Computed values

1. tetragonal Sc$_2$TaRh$_9$ (space group P4/mmm, no. 123), Va$_\text{Rh}^{0}$ defect (site 4 of 4), calculated in a cell of 48 atoms: r2SCAN+SOC density of states within about 0.4 eV of the Fermi level 0.869 states/eV per atom
2. (001)-oriented orthorhombic Sc$_6$Ru$_5$Sn surface (space group Immm, no. 71), slab thickness = 20.3 Å: r2SCAN+D3(BJ) work function 3.97 eV
3. cubic WSnO$_4$: rSCAN (remark: doubtful: it includes the strain energy of another functional's geometry) formation energy -2.00 eV per atom [expt.: WSnO4 (phase not stated): formation enthalpy -1163 kJ/mol (298 K)]
4. monoclinic Bi$_3$SbGa$_2$Te$_9$ (space group Cm, no. 8), isolated sheet, 2L: MS1 calculated band gap 0.32 eV
5. Sn$_2$Te$_2$Se, isolated sheet: r2SCAN+rVV10 work function 4.96 eV
6. cubic Ge$_4$Te$_3$Se (space group Pm$\bar{3}$m, no. 221): rev-vdW-DF2 elastic Debye temperature 295.5 K
7. (001)-oriented monoclinic SrZrO$_3$ surface (space group C2/c, no. 15), slab thickness = 5.5 Å: SevenNet-0 (machine-learned potential) surface energy 0.73 J/m²
8. Mg2InBi (space group P4/mmm), P substituting for Bi, 1 in 8: r2SCAN meta-GGA density of states within about 0.4 eV of the Fermi level 0.352 states/eV per atom
9. tetragonal AgCuZnGeTe$_4$ (space group I$\bar{4}$, no. 82), Pb$_\text{Ag}$ defect, substituted fraction x = 1/4: WC density of states within about 0.4 eV of the Fermi level 0.280 states/eV per atom
10. Rb2LiInF6 (space group Fm-3m), neutral Rb vacancy, 40-atom cell: RS-DDH net spin moment of the cell 1 μB, largest spin moment on one atom 0.053 μB
11. hexagonal La$_5$ZnPb$_3$ (space group P6$_3$/mcm, no. 193), Pb$_\text{Zn}^{0}$ defect, calculated in a cell of 36 atoms: DFT (PBEsol) density of states within about 0.4 eV of the Fermi level 1.108 states/eV per atom
12. orthorhombic Sc$_2$InAlN$_4$ (space group Cmmm, no. 65), Al$_\text{In}^{0}$ defect, calculated in a cell of 48 atoms: r2SCAN meta-GGA mean outward shift of the defect site's first shell of neighbours -0.164 Å, largest shift of a host atom 0.219 Å
13. TiMo4S8Se2, neutral S vacancy (site 2 of 8) in a sheet, 30-atom cell, from the pure elements: DFT (PBEsol) formation energy 2.76 eV
14. (001)-oriented monoclinic LuBiO$_4$ surface (space group P2/c, no. 13), slab thickness = 10.8 Å: r2SCAN+SOC electron affinity 6.31 eV
15. orthorhombic Ca$_2$Ni$_2$Zn (space group Immm, no. 71), Va$_\text{Ni}^{0}$ defect, relative to the pure elements, supercell of 40 atoms: DFT (PBEsol) formation energy 0.84 eV
16. LaYIn6 (space group P4/mmm), Al substituting for In (next to 8 In, 2 La and 2 Y), 1 in 24: r2SCAN+D3(BJ) substitution energy 0.48 eV
17. (110)-oriented monoclinic TiTa$_2$Te$_4$ surface (space group C2/m, no. 12), slab thickness = 10.4 Å: DFT (PBEsol) work function 4.47 eV
18. Ir (space group I4/mmm), Nb substituting for Ir, 1 in 36: rev-vdW-DF2 density of states within about 0.4 eV of the Fermi level 0.938 states/eV per atom
19. ScNi2Zn10 (space group P-1), Co substituting for Ni, 1 in 4: DFT-LDA (remark: doubtful: it includes the strain energy of another functional's geometry) substitution energy 0.54 eV
20. trigonal Ni$_2$In$_3$ (space group P$\bar{3}$m1, no. 164), Ca$_\text{In}$ defect (6-fold site), substituted fraction x = 1/18: OFR2 density of states within about 0.4 eV of the Fermi level 0.350 states/eV per atom
21. GeSeTe (space group Pmm2), sheet, 1 layer: r2SCAN+D3(BJ) cleavage energy 0.35 J/m²
22. orthorhombic Sc$_2$Co$_4$MgZn (space group Amm2, no. 38): r2SCAN meta-GGA (remark: doubtful: the cells may be in different spin or electronic states, so their differences needn't come from the stated change) formation energy 0.00 eV per atom
23. rhombohedral Ti$_5$Pt$_5$Ge$_3$Si$_2$ (space group R3m, no. 160), Hf$_\text{Ti}$ defect (site 5 of 5), Hf doping level: 20%: r2SCANh+SOC (remark: doubtful: the step to a band edge, which was taken from another method's bands, may not hold here) calculated widest gap near the Fermi level 1.491 eV, calculated gap between filled and empty levels 1.491 eV
24. monoclinic Sc$_2$Te$_3$ (space group P2$_1$/m, no. 11): WC (remark: doubtful: the gap is so narrow that the bands may be inverted) hole mass (harmonic mean over directions) 0.199 m_e
25. (101)-oriented tetragonal ZrNbN surface (space group P4/nmm, no. 129), slab thickness = 9.1 Å: DFT (PBEsol) calculated band gap 0.00 eV
26. (001)-oriented cubic Ca$_8$PN$_4$ surface (space group F$\bar{4}$3m, no. 216), slab thickness = 15.7 Å: vdW-DF-C09 density of states within about 0.2 eV of the Fermi level 0.217 states/eV per atom
27. PtCu (space group Pm-3m): r2SCAN meta-GGA lattice constant a 2.991 Å, density 16.05 g/cm³, mean distance to the nearest neighbour 2.590 Å, mean distance from Pt to its 8 nearest neighbours 2.590 Å [expt.: PtCu (hongshiite, R-3m): density 15.63 g/cm³]
28. monoclinic Bi$_2$Sb$_2$SeTe$_5$ (space group C2/m, no. 12), Pb$_\text{Bi}$ defect, substituted fraction x = 1/6: rev-vdW-DF2 calculated gap between filled and empty levels 0.000 eV
29. Ru5CoAl6 (space group Cmmm): HSEsol density of states within about 0.4 eV of the Fermi level 0.521 states/eV per atom
30. Sr$_5$Sn$_2$, (001) slab, roughly 8 Å in thickness, outermost Sn sites occupied by Pb: HSE06 hybrid DFT calculated band gap 0.22 eV
31. monoclinic Ta$_4$ScV$_7$ (space group P2/m, no. 10), pair in the far arrangement: PET-OMat-S (machine-learned potential) interaction energy of the pair (negative for attraction) -0.029 eV
32. GaMg3 (space group Pm-3m): BEEF-vdW volume 20.8 Å³ per atom